Calculated properties

CeOs2B2 (space group Fddd); PBE; modulus of rigidity (G) 58.2 GPa; E 159 GPa
anatase HfO₂ (space group I4₁/amd), spin-paired calculation; PBE; ρ_calc 8.13 g/cc; cohesive energy Ec 7.68 eV atom⁻¹ [measured: HfO2 (phase not stated): cohesive energy = 7.815 eV per atom (heats of formation); HfO2 (tetragonal, P42/nmc): density = 10 g/cm³ (high-temperature form)]
Zn₂NBr (space group Pna2₁); r²SCAN+rVV10; ρ_calc 5.29 g/cc; energy relative to competing phases -101 meV/atom; cohesive energy Ec 2.93 eV atom⁻¹
NaCo₂TeO₆ (space group Fdd2); r²SCAN+U; atomic volume 11.3 Å³ per atom